Calculated properties

Q: What does r²SCAN+rVV10 give for a neutral vacant Nb site (Va(Nb)) (next to 4 Mo and 4 Nb) in Nb3Mo (P4/mmm) (32-atom supercell, Mo-rich conditions)?
A: The E_form is 3.59 eV.

Q: What does hybrid DFT (HSE06) give for the neutral I self-interstitial (I(i)) in Ca2AgO6I (R3) (30-atom supercell, referenced to the pure elements) (remark: doubtful: it includes the strain energy of another functional's geometry)?
A: The E_form is 3.89 eV.

Q: What does SevenNet-l3i5 (machine-learned potential) give for a neutral Al vacancy in ZrRuIrAl (F-43m) (32-atom cell, from the pure elements)?
A: The E_form is 2.71 eV.

Task: estimate the r²SCAN+rVV10+SOC result for a neutral vacant Si site (Va(Si)) in LaRh2ZnSi (P4/nmm) (30-atom supercell, referenced to the pure elements) (remark: doubtful: it includes the strain energy of another functional's geometry).
Answer: E_form 3.75 eV

Q: What does DFT (r2SCAN) give for a neutral Sr interstitial in SrLa4Te5 (I4/mmm) (30-atom cell, from the pure elements)?
A: The E_form is 4.18 eV.

Q: What does SevenNet-0+D3(BJ) (machine-learned potential) give for a neutral Se-on-W antisite defect (Se(W)) (next to 6 S) in WMoSSe3 (P-6m2) (36-atom supercell, referenced to the pure elements) (remark: doubtful)?
A: The E_form is 3.78 eV.

Q: What does MACE-MPA-0 (machine-learned potential) give for a neutral H interstitial in IrCo6Ni (P-6m2) (24-atom cell, from the pure elements)?
A: The E_form is 0.01 eV.

Q: What does DFT-PBEsol give for a neutral Cu interstitial defect (Cu(i)) in RhTaO4 (P2/c) (48-atom supercell, referenced to the pure elements)?
A: The E_form is 3.31 eV.

Q: What does r²SCAN+SOC give for the neutral Zr self-interstitial (Zr(i)) in HfZrTiTe6 (P3m1) (36-atom supercell, referenced to the pure elements) (remark: doubtful: it includes the strain energy of another functional's geometry)?
A: The E_form is -0.82 eV.

Task: estimate the HSE06+D3(BJ) result for a neutral Hf vacancy (site 2 of 4) in Hf4ZrSe8Te2 (P3m1) (45-atom cell, from the pure elements) (remark: doubtful: it includes the strain energy of another functional's geometry).
Answer: E_form 5.66 eV

Task: estimate the hybrid DFT (HSE06) result for a neutral Ge vacancy (site 1 of 6) in SnGe6 (R-3m) (42-atom cell, Ge-rich) (remark: doubtful: it includes the strain energy of another functional's geometry).
Answer: E_form 1.59 eV

Q: What does DFT-PBEsol give for a neutral Mg vacancy in MgIn2VO6 (R3) (40-atom cell, from the pure elements) (remark: doubtful: the cell isn't fully relaxed)?
A: The E_form is 4.19 eV.

Q: What does DFT (r2SCAN) give for the neutral Si self-interstitial (Si(i)) in Zr2IrPt3Si4 (P-4m2) (40-atom supercell, referenced to the pure elements)?
A: The E_form is 3.71 eV.

Task: estimate the PET-MAD-S 1.6 (machine-learned potential) result for a neutral Ag-on-Pt antisite in Pt4Ag5 (I4/mmm) (27-atom cell, Ag-rich).
Answer: E_form -0.04 eV

Q: What does DFT-PBEsol give for a neutral vacant O site (Va(O)) (next to 2 Cu and 4 Mg) in Mg5CuNi2O8 (P4/mmm) (32-atom supercell, referenced to the pure elements) (remark: doubtful)?
A: The E_form is 4.30 eV.

Q: What does LAK give for a neutral Ba interstitial in BaPbOsO6 (P312) (27-atom cell, from the pure elements) (remark: doubtful: it includes the strain energy of another functional's geometry)?
A: The E_form is -4.76 eV.

Task: estimate the rVV10 result for a neutral vacant S site (Va(S)) (site 3 of 6) in Hf3ZrS6Se2 (P3m1) (48-atom supercell, referenced to the pure elements).
Answer: E_form 4.32 eV

Task: estimate the AM05 result for a neutral Hf-on-Fe antisite defect (Hf(Fe)) in Hf3Fe2In (P4/mmm) (24-atom supercell, referenced to the pure elements) (remark: doubtful: it includes the strain energy of another functional's geometry).
Answer: E_form 2.64 eV

Q: What does r²SCAN+D3(BJ) give for a neutral H interstitial defect (H(i)) in ScPdCuSn (F-43m) (32-atom supercell, referenced to the pure elements)?
A: The E_form is 0.57 eV.

Q: What does PET-OMAD-S (machine-learned potential) give for a neutral vacant Pt site (Va(Pt)) in Ba2PtPdGa6 (R-3m) (40-atom supercell, referenced to the pure elements)?
A: The E_form is 2.53 eV.

Q: What does MS0 give for a neutral C interstitial defect (C(i)) in YCu3O4 (Pm-3n) (32-atom supercell, referenced to the pure elements) (remark: doubtful: it includes the strain energy of another functional's geometry)?
A: The E_form is 4.25 eV.

Task: estimate the DFT-PBEsol result for a neutral vacant C site (Va(C)) in MAX-phase Ti2CGe (32-atom supercell, referenced to the pure elements) (remark: doubtful).
Answer: E_form 3.00 eV

Q: What does SevenNet-l3i5 (machine-learned potential) give for a neutral O interstitial in Ba2SrAu6 (P-31m) (27-atom cell, from the pure elements)?
A: The E_form is -1.98 eV.

Task: estimate the vdW-DF3-opt2 result for a neutral vacant Sb site (Va(Sb)) (next to 1 Se and 5 Te) in a sheet of Sb6SeTe8 (30-atom supercell, referenced to the pure elements) (remark: doubtful: it includes the strain energy of another functional's geometry).
Answer: E_form 1.62 eV

Task: estimate the optB86b-vdW result for a neutral Ga-on-Sb antisite defect (Ga(Sb)) in Y6GaSb2 (P31m) (27-atom supercell, referenced to the pure elements) (remark: doubtful: it includes the strain energy of another functional's geometry).
Answer: E_form 1.36 eV

Q: What does PET-OMAD-S (machine-learned potential) give for a neutral vacant Ir site (Va(Ir)) in Ca3Ir2Ga (R-3c) (24-atom supercell, referenced to the pure elements)?
A: The E_form is 1.14 eV.

Task: estimate the DFT-PBEsol result for a neutral vacant Ti site (Va(Ti)) (site 4 of 4) in Ti2CuAl (P3m1) (32-atom supercell, referenced to the pure elements).
Answer: E_form 1.42 eV

Task: estimate the DFT (r2SCAN) result for a neutral O interstitial in Cs2ZnS2 (Ibam) (30-atom cell, from the pure elements).
Answer: E_form -0.94 eV

Q: What does DFT-PBEsol give for a neutral La-on-Ir antisite defect (La(Ir)) in LaIrZn (Pnma) (24-atom supercell, referenced to the pure elements)?
A: The E_form is 2.81 eV.

Task: estimate the DFT (r2SCAN) result for a neutral Nb-on-Mo antisite in Nb2VMo (Fm-3m) (32-atom cell, from the pure elements).
Answer: E_form 0.40 eV

Task: estimate the DFT (r2SCAN) result for a neutral vacant La site (Va(La)) (next to 3 Sb and 3 Te) in La6BiSb3Te2 (P-1) (36-atom supercell, referenced to the pure elements).
Answer: E_form 3.06 eV

Q: What does DFT (LDA) give for a neutral vacant Ni site (Va(Ni)) in dinickel boride (Ni2B) (Fm-3m) (24-atom supercell, B-rich conditions) (remark: doubtful: it includes the strain energy of another functional's geometry)?
A: The E_form is 1.65 eV.